Computed values

Q: What does one-shot HSE06 on r2SCAN+rVV10 orbitals and geometries give for a substrate-free alpha-Al2O3 film (R-3c corundum) with (01-12) orientation and 8 layers of cations (indexed on a 4.8 × 4.8 × 13.0 Å cell, with 1 H2O taken up on each face per 24 Å² cell) (remark: not checked against measurements)?
A: The energy with respect to the bulk α phase (corundum, R-3c) and gas-phase H2O at 0 K is 158.4 meV per cation.